DFT results

## CHCC(a) → CCC(a) + H(a) on the Mo(111) facet
harmonic transition-state theory on RPBE//rev-vdW-DF2 results
log10 of the forward rate constant in s⁻¹ (200 °C): -0.8
log10 of the forward rate constant in s⁻¹ (300 °C): 1.5
log10 of the forward rate constant in s⁻¹ (400 °C): 3.2
log10 of the backward rate constant in s⁻¹ (300 °C, per site at unit coverages): 5.9

## elementary step CoH(PF₃)* + * → Co(PF₃)* + H* on CoSi₂(111) with Si termination
harmonic transition-state theory on r2SCAN+rVV10//rev-vdW-DF2 results
remark: the same calculation in rev-vdW-DF2 missed its lab check on barriers
log10 of the forward rate constant in s⁻¹ (200 °C): 11.5
log10 of the forward rate constant in s⁻¹ (300 °C): 11.8
log10 of the forward rate constant in s⁻¹ (400 °C): 12.1
log10 of the backward rate constant in s⁻¹ (300 °C, per site at unit coverages): 10.3

## the reaction RhCl(CO)* → RhCl* + CO* on Rh(211)
harmonic transition-state theory on RPBE//rev-vdW-DF2 results
log10 of the forward rate constant in s⁻¹ (200 °C): 10.6
log10 of the forward rate constant in s⁻¹ (300 °C): 11.1
log10 of the forward rate constant in s⁻¹ (400 °C): 11.4
log10 of the backward rate constant in s⁻¹ (300 °C, per site at unit coverages): 8.8

## reaction Ru(CH2CHCHCH2)(PhEt)* + O* → Ru(cyclo[C(CHCH3)CHCHCHCHCH])(CH2CHCHCH2)* + OH* on Ru(0001), PhEt: ethylbenzene
harmonic transition-state theory on rev-vdW-DF2 results
remark: this method missed its lab check on barriers; the barrier may be too low, as DFT didn't follow the whole path
log10 of the forward rate constant in s⁻¹ (200 °C, per site at unit coverages): -3.2
log10 of the forward rate constant in s⁻¹ (300 °C, per site at unit coverages): -0.4
log10 of the forward rate constant in s⁻¹ (400 °C, per site at unit coverages): 1.7
log10 of the backward rate constant in s⁻¹ (300 °C, per site at unit coverages): -5.4

## CH₂C(CH)CH* → CHC(CH)CH* + H* on the Si-terminated (101̄1) surface of hexagonal MoSi₂
harmonic transition-state theory on optB88-vdW//rev-vdW-DF2 results
remark: the same calculation in rev-vdW-DF2 missed its lab check on barriers; a much lower path may exist
log10 of the forward rate constant in s⁻¹ (200 °C): 2.7
log10 of the forward rate constant in s⁻¹ (300 °C): 4.5
log10 of the forward rate constant in s⁻¹ (400 °C): 5.8
log10 of the backward rate constant in s⁻¹ (300 °C, per site at unit coverages): 5.0

## reaction Ti(N(CH3)2)2(Cp)* → Ti(N(CH3)2)2* + (Cp)* on Si-terminated C54-TiSi2(111)
harmonic transition-state theory on RPBE//rev-vdW-DF2 results
remark: the barrier may be too low, as DFT didn't follow the whole path; DFT didn't follow the whole path
log10 of the forward rate constant in s⁻¹ (200 °C): 2.8
log10 of the forward rate constant in s⁻¹ (300 °C): 4.8
log10 of the forward rate constant in s⁻¹ (400 °C): 6.2

## reaction AlCpI* → AlI* + (Cp)* on Al-terminated Al3Ta(110)
harmonic transition-state theory on optB88-vdW//rev-vdW-DF2 results
remark: the same calculation in rev-vdW-DF2 missed its lab check on barriers
log10 of the forward rate constant in s⁻¹ (200 °C): 6.1
log10 of the forward rate constant in s⁻¹ (300 °C): 7.3
log10 of the forward rate constant in s⁻¹ (400 °C): 8.1

## the reaction CH3CH(CH3)N* + O* → CH3C(CH3)N* + OH* on Cu(111)
harmonic transition-state theory on r2SCAN+rVV10//rev-vdW-DF2 results
remark: the same calculation in rev-vdW-DF2 missed its lab check on barriers
log10 of the forward rate constant in s⁻¹ (200 °C, per site at unit coverages): 4.2
log10 of the forward rate constant in s⁻¹ (300 °C, per site at unit coverages): 5.8
log10 of the forward rate constant in s⁻¹ (400 °C, per site at unit coverages): 6.9
log10 of the backward rate constant in s⁻¹ (300 °C, per site at unit coverages): -2.0

## the reaction CHOH* → CH* + OH* on Ir(111) precovered with 7.8 CH per nm², 1.03 nm² cell
harmonic transition-state theory on optB88-vdW//rev-vdW-DF2 results
remark: the same calculation in rev-vdW-DF2 missed its lab check on clean surfaces' barriers
log10 of the forward rate constant in s⁻¹ (200 °C): 4.8
log10 of the forward rate constant in s⁻¹ (300 °C): 6.1
log10 of the forward rate constant in s⁻¹ (400 °C): 7.1
log10 of the backward rate constant in s⁻¹ (300 °C, per site at unit coverages): 6.2

## the reaction PF2* → PF* + F* on Al-terminated RuAl(100)
harmonic transition-state theory on RPBE//rev-vdW-DF2 results
remark: further bonds break past the saddle
log10 of the forward rate constant in s⁻¹ (200 °C): 10.2
log10 of the forward rate constant in s⁻¹ (300 °C): 10.6
log10 of the forward rate constant in s⁻¹ (400 °C): 10.9
log10 of the backward rate constant in s⁻¹ (300 °C, per site at unit coverages): -5.0

## reaction Ta(CH3O)* + H* → Ta* + CH3OH* on N-terminated ε-TaN(10-11)
harmonic transition-state theory on rev-vdW-DF2 results
remark: this method missed its lab check on barriers; only an estimate, as no saddle converged
log10 of the forward rate constant in s⁻¹ (200 °C, per site at unit coverages): -21.9
log10 of the forward rate constant in s⁻¹ (300 °C, per site at unit coverages): -16.0
log10 of the forward rate constant in s⁻¹ (400 °C, per site at unit coverages): -11.8
log10 of the backward rate constant in s⁻¹ (300 °C, per site at unit coverages): 5.6

## the reaction CHCHNH2* → CHCHNH* + H* on Al/Ni-terminated NiAl(110)
harmonic transition-state theory on rev-vdW-DF2 results
remark: this method missed its lab check on barriers
log10 of the forward rate constant in s⁻¹ (200 °C): 8.5
log10 of the forward rate constant in s⁻¹ (300 °C): 9.4
log10 of the forward rate constant in s⁻¹ (400 °C): 10.0
log10 of the backward rate constant in s⁻¹ (300 °C, per site at unit coverages): 5.2

## elementary step CHNH* → HCN* + H* on the Al-terminated (110) surface of γ-TiAl
harmonic transition-state theory on rev-vdW-DF2 results
remark: this method missed its lab check on barriers
log10 of the forward rate constant in s⁻¹ (200 °C): 9.8
log10 of the forward rate constant in s⁻¹ (300 °C): 10.4
log10 of the forward rate constant in s⁻¹ (400 °C): 10.9
log10 of the backward rate constant in s⁻¹ (300 °C, per site at unit coverages): 2.1

## elementary step SiH₃OCH₃* + * → SiH₂OCH₃* + H* on TaSi₂(101̄2) with Si termination
harmonic transition-state theory on rev-vdW-DF2 results
remark: this method missed its lab check on barriers
log10 of the forward rate constant in s⁻¹ (200 °C): 11.6
log10 of the forward rate constant in s⁻¹ (300 °C): 11.7
log10 of the forward rate constant in s⁻¹ (400 °C): 11.8
log10 of the reaction probability per collision from the gas (300 °C): 0.0